## polar Pca2₁ phase of HfO2 with 12.5 cat.% Y and compensating vacancies on 3.12% of O sites, 0 GPa, one Hf28Y4O62 quasirandom supercell, spatially uniform +P to −P switching, cross-plane oxygen motion through Pbcm
HSE06 on r²SCAN+rVV10 geometries results
computed band gap (at the transition state): 4.89 eV

## third transition state in the aqueous cleavage of the Si-N bond of Si(NH2)3-NHSiF3 (a cluster model of silicon nitride) by acid hydrolysis with H3O⁺, 3 further explicit waters, etchant at 1 mol/L, associative path; at this point: Si-O forms
ωB97M-V/SMD//B3LYP-D4 results
WBI of the Si–N bond to the leaving group: 0.68
charge of the central Si in Knizia's intrinsic atomic orbital scheme: 1.76 e
partial charge on the leaving nitrogen from intrinsic atomic orbital analysis: -1.23 e
Si-O WBO (bond being formed): 0.08

## Al(acac)Cl* dissociation to AlCl* and acac* on Al/Co-terminated CoAl(110), acac: acetylacetonate
harmonic transition-state theory on optB88-vdW//rev-vdW-DF2 results
remark: the same calculation in rev-vdW-DF2 missed its lab check on barriers; the program warned about an electronic state; DFT didn't follow the whole path
log10(kf/s⁻¹) at 200 °C: 4.6
log10(kf/s⁻¹) at 300 °C: 6.2
log10(kf/s⁻¹) at 400 °C: 7.3

## zinc blende AlP, Ta on the Al site, neutral charge state, spin magnetic moment 2 μB
PBEsol (partly with r²SCAN force constants) + T-matrix results
remark: not checked against measurements; leaves out scattering by the defect's spin or reorientation
ν_res for phonon scattering: 1.9 THz

## supported Nb_3 cluster on a single layer of WSe2, energetically preferred 3D or upright adsorption geometry
r²SCAN+rVV10 results
minimum Nb–Nb distance within the cluster: 2.24 Å
nearest-neighbour distance to surface Se: 2.58 Å
overall charge state of the cluster from Bader charge analysis: 0.82 e
Hirshfeld net spin population N↑ − N↓ of the cluster: 0.7 Bohr magnetons
E_adh (vs. isolated cluster at its as-adsorbed geometry, positive if bound): 2.47 eV

## the aqueous cleavage of the Si-Si bond of SiH2(OH)-SiH3 (a cluster model of silicon) by HF, 3 further explicit waters, etchant at 1 mol/L, associative path
DLPNO-CCSD(T)/CBS//B3LYP-D4 plus ωB97M-V/SMD solvation results
remark: this method missed its lab check; the change with temperature is unreliable
per-bond log10 TST rate (rate in s⁻¹) for 1 M etchant at T = 80 °C: -2.5

## CH2C(O)O* + O* → CHC(O)O* + OH* on Ru(10-15)
harmonic transition-state theory on optB88-vdW//rev-vdW-DF2 results
remark: the same calculation in rev-vdW-DF2 missed its lab check on barriers
log10 of the forward rate constant in s⁻¹ at 200 °C, per site at unit coverages: -2.7
log10 of the forward rate constant in s⁻¹ at 300 °C, per site at unit coverages: 0.1
log10 of the forward rate constant in s⁻¹ at 400 °C, per site at unit coverages: 2.1
log10 of the backward rate constant in site⁻¹ s⁻¹ at 300 °C and unit coverages: 3.3

## the reaction Al(Me-amd)(CH3)2* → Al(CH3)2* + Me-amd* on Al/Ir-terminated IrAl(110), Me-amd: N,N'-dimethylacetamidinate
harmonic transition-state theory on rev-vdW-DF2 results
remark: this method missed its lab check on barriers
log10(kf/s⁻¹) at 200 °C: 12.2
log10(kf/s⁻¹) at 300 °C: 12.5
log10(kf/s⁻¹) at 400 °C: 12.7
log10 of the backward rate constant in site⁻¹ s⁻¹ at 300 °C and unit coverages: 11.1
log10 of the probability of reaction per surface impingement from the gas at 300 °C: 0.0